scalar-relativistic CCSD(T) run on pair of neutral Ti and Hg atoms in vacuum, lowest state found, impact parameter b = 0, vs. Ecm (remark: not checked against measurements) finished: r_min at 1 eV = 2.428 Å, r_min at 3 eV = 2.082 Å, r_min at 10 eV = 1.744 Å, r_min at 30 eV = 1.441 Å, r_min at 100 eV = 1.128 Å
scalar-relativistic CCSD(T) run on pair of neutral Si and Te atoms in vacuum, lowest state found, impact parameter b = 0, vs. Ecm (remark: not checked against measurements) finished: r_min at 1000 eV = 0.558 Å, r_min at 3000 eV = 0.3753 Å
scalar-relativistic MP2 run on pair of neutral Mn and Pt atoms in vacuum, lowest state found, impact parameter b = 0, vs. Ecm (remark: not checked against measurements; lacks spin-orbit coupling, which matters here; far from CCSD(T), as second order isn't enough) finished: r_min at 30 eV = 1.313 Å
scalar-relativistic PBE0 run on an isolated pair of neutral Ga and Ba atoms, lowest electronic state found, head-on collision, by centre-of-mass energy (remark: not checked against measurements) finished: r_min at 1 eV = 2.289 Å, r_min at 3 eV = 2.086 Å, r_min at 10 eV = 1.779 Å, r_min at 30 eV = 1.481 Å, r_min at 100 eV = 1.158 Å, r_min at 300 eV = 0.899 Å